Calculated properties

SiMe2Cl2 adsorbed on TiN(111), with a full layer of NH in the places of the next N, non-dissociative adsorption, θ = 1.08 nm⁻² by r2SCAN+rVV10 (remark: not checked against measurements; an idealized termination) => adsorption energy (negative if bound) -0.48 eV
Hf(NMe2)4 adsorbed on hydroxylated wurtzite ZnO(0001), with 5.6 bridging OH per nm², non-dissociative adsorption, θ = 0.92 nm⁻² by rev-vdW-DF2//r2SCAN+rVV10 (remark: not checked against measurements; the slab has an unscreened polarization field; a bond of the surface opens) => adsorption energy (negative if bound) -2.68 eV
Al(CH3)Cl2/NiAl(110) with mixed Al/Ni termination by optB88-vdW//rev-vdW-DF2 (remark: the same calculation in rev-vdW-DF2 missed its lab check) => adsorption energy (negative if bound) -1.58 eV, formation energy (against Al(s), CH4(g), HCl(g) and H2(g)) -3.37 eV
Rh(C2H4)2(acac) adsorbed on Rh(111) precovered with 15.9 Si per nm², 1.57 nm² cell, acac: acetylacetonate by optB88-vdW//rev-vdW-DF2 (remark: the same calculation in rev-vdW-DF2 missed its lab check on clean surfaces) => adsorption energy (negative if bound) -1.21 eV
AlF2I adsorbed on the (110) facet of Al3Ti with Al as the terminating layer by rev-vdW-DF2 (remark: this method missed its lab check) => adsorption energy (negative if bound) -2.28 eV, formation energy (against Al(s), HF(g), HI(g) and H2(g)) -5.66 eV
C2H6 adsorbed on silanol-terminated α-cristobalite SiO2(101), 4.9 single (non-geminal) silanols per nm², non-dissociative adsorption, θ = 0.61 nm⁻² by rev-vdW-DF2//r2SCAN+rVV10 (remark: the same calculation in r2SCAN+rVV10 missed its lab check) => adsorption energy (negative if bound) -0.21 eV
HfI4 on the bare molybdenum (110) surface, non-dissociative adsorption, θ = 0.89 nm⁻² by vdW-DF2 (remark: the same calculation in r2SCAN+rVV10 missed its lab check; partly dissociated, with a bond stretched by over 18%) => adsorption energy (negative if bound) -3.03 eV
SiI4 on an isolated monolayer of MoS2, non-dissociative adsorption, θ = 0.72 nm⁻² by RPBE-D3//r2SCAN+rVV10 (remark: not checked against measurements) => adsorption energy (negative if bound) -0.65 eV
SiMe3(NHSiMe3) adsorbed on bare monoclinic ZrO2(-111), non-dissociative adsorption, θ = 0.75 nm⁻² by ωB97M-V//r2SCAN+rVV10 (remark: not checked against measurements; at best metastable, as a reacted form is lower in r2SCAN+rVV10) => adsorption energy (negative if bound) -1.54 eV
Ti(NMe2)4 adsorbed on Ru(0001), with a quarter layer of O in hcp hollows (2×2), non-dissociative adsorption, θ = 0.99 nm⁻² by r2SCAN+rVV10 (remark: not checked against measurements) => adsorption energy (negative if bound) -2.59 eV
CpH adsorbed on Si-terminated tetragonal MoSi2(112) by optB88-vdW//rev-vdW-DF2 (remark: the same calculation in rev-vdW-DF2 missed its lab check) => adsorption energy (negative if bound) -1.85 eV, formation energy (against CH4(g) and H2(g)) 4.12 eV
benzene adsorbed on β-Si3N4(0001) with 6.0 F and 6.0 NH per nm², coverage 0.67 per nm², intact by r2SCAN+rVV10 (remark: not checked against measurements) => adsorption energy (negative if bound) -0.42 eV